(11-20)-oriented ordered Hg$_{0.5}$Zn$_{0.5}$Se surface in P3m1, 8.5 Å film by HSE06 hybrid DFT -> electron affinity 4.23 eV
(010)-oriented YGaAl$_{2}$N$_{4}$ surface in C2/m, 6.1 Å film by GGA-PBEsol -> electron affinity 2.82 eV
(110)-oriented zinc-blende Sn$_{0.5}$Ge$_{0.5}$ surface, 6.5 Å film, hydrogen-capped by GGA-PBE -> electron affinity 3.84 eV
(010)-oriented LiCoF$_{4}$ surface in P2$_{1}$/c, 9.6 Å film by GGA-PBE (remark: not the ground state) -> electron affinity 7.67 eV
(10-10)-oriented Al$_{6}$C$_{3}$SeS$_{2}$ surface in P31m, 10.4 Å film by HSEsol -> electron affinity 2.99 eV
1T-hafnium diselenide, nanosheet, 1 layer by HSE06@PBE -> electron affinity 4.57 eV
(10-10)-oriented wurtzite zinc selenide surface in P6$_{3}$mc, 10.5 Å film by r2SCAN meta-GGA -> electron affinity 3.70 eV [lab value: ZnSe (F-43m): electron affinity 4.09 eV (300 K)]
Mg2CdZnO4 in P3m1, (11-20) surface, 5.1 Å film by PBEsol+D3 -> electron affinity 3.66 eV
(0001)-oriented hexagonal lanthana surface in P-3m1, 12.4 Å film by GGA-PBE -> electron affinity 1.53 eV [lab value: La2O3 (P-3m1): electron affinity 1.9 eV]
Ga2NP in R3m, (11-20) surface, 7.0 Å film by MS2 -> electron affinity 4.23 eV
InGa$_{5}$Te$_{6}$ in Cm, nanosheet, 1 layer by optB88-vdW -> electron affinity 3.71 eV
ordered SnSe$_{0.25}$S$_{0.75}$ in Pm, nanosheet, 1 layer by r2SCAN meta-GGA (remark: doubtful) -> electron affinity 3.26 eV